Computed values

the aqueous cleavage of the B-O bond of B(OH)2-OPO(OH)2 (a cluster model of borophosphosilicate glass) by acid hydrolysis with H3O⁺, 3 further explicit waters, etchant at 1 mol/L, associative path
functional: r2SCAN-D4/SMD//B3LYP-D4
remark: this method missed its lab check; in ωB97M-V/SMD it lies below a neighboring minimum, so is no barrier from that side; probably too high, as the hydronium must stay beside the bond
G(TS2) − G(separated reactants) for H transfer at 25 °C: 22.4 kJ mol⁻¹

cubic Ir (space group Fm3̄m, #225), substrate-free layer, 0.67 nm thick, parallel to the (111) plane, 3 atomic layers, with 7.8 F atoms/nm² adsorbed in an ordered layer on the top face, 300 K, current along [10-1]
functional: RPBE on rescaled r2SCAN geometries
remark: not checked against measurements
ballistic conductance divided by width (G_b/W): 13.3 G₀/nm
Sharvin conductance per unit area: 1.54 ×10¹⁵ S/m²
bulk-normalized ballistic conductance per area: 0.770
conductivity normalised by its bulk value at the same constant τ: 0.568
fraction of the adsorbate-free film's ballistic conductance along the same lattice direction: 0.740

RuF adsorbed on I-precovered Ru(0001) with 5.9 I atoms per nm², 1.02 nm² cell
functional: r2SCAN+rVV10//rev-vdW-DF2
remark: the same calculation in rev-vdW-DF2 missed its lab check on clean surfaces
formation energy relative to Ru(s), HF(g) and H₂(g): 0.93 eV
E_ads − E_ads(clean surface), positive if weaker: 0.75 eV

O vacancy with added H near the interface of nitrided SiO2 on the polar faces of 4H-SiC, 0.9 Å into the amorphous SiO2 from interface 1, the Si face, (0001), of 4H-SiC against nitrided SiO2
functional: TASK
remark: one site in one model; shallow levels aren't counted
favoured charge state with the Fermi energy at the 4H-SiC VBM: 1 e
stable charge state at the CBM of 4H-SiC: -1 e